Computed values

fluorinated monoclinic HfO2(-111), with 18.3 F per nm², surface O atom (bonded to 3 Hf; 4.7 Å below the adsorbate-free surface's top heavy atom; one of 3 alike) beside intact adsorbed SiMe3Cl, coverage 0.76 per nm²
functional: r2SCAN+rVV10
remark: the surface is metastable, as it has a lower form; a bond of the surface opens
d_min(O–Hf): 2.04 Å
longest O–Hf bond: 2.09 Å